Calculated properties

compound  space group  system  method  remark  result
FeCl₂(101̄4) slab  -  reaction Fe* + pyridine(g) → Fe(py)* (py = pyridine) at a top Fe atom (originally bonded to 5 Cl), 1.50 nm² surface cell  r²SCAN+rVV10  not checked against measurements  reaction energy of the ligand's uptake -1.25 eV
tetragonal strontium titanate  I4/mcm  Ru(Ti) defect, charge -1, spin 1/2, about C4h symmetry, nucleus: O with 1 Ti at 1.89 Å, 1 Ru at 2.00 Å and 3 Sr at 2.68 to 2.85 Å, 2.0 Å from the atom with the most spin, mean of 4 alike  PBEsol on HSE06 geometries  some of the distortion may be the host's own  isotropic ¹⁷O hyperfine coupling a -0.01 MHz; axial ¹⁷O hyperfine coupling b (A∥ = a + 2b) -8.16 MHz; quadrupole coupling eQVzz/h of ¹⁷O -2.90 MHz; net spin on the atom (in its Voronoi cell) 0.062 electrons